First-principles data

Compound; System; Theory; Remark; Nuclear quadrupole coupling constant C_Q of ¹⁷O [MHz]; Quadrupolar asymmetry
amorphous InGaZnO4 of low density (5.53 g/cm³); "O atom (bonded to 2 Ga and 1 Zn; 3.38 Å from the defect) at an O vacancy holding one H (charge +1; as H on metal; the missing O was bonded to 1 Ga and 3 Zn; nearest metals Ga at 1.9 Å, Zn at 2.1 Å, Zn at 2.7 Å, Zn at 3.3 Å and Zn at 3.4 Å)"; r2SCAN; "such values missed their lab check; a learned potential made the glass"; 5.36; 0.16